DFT (LDA) predicts that Ca4GeP (P4/mmm) has an E_form of -0.85 eV atom⁻¹.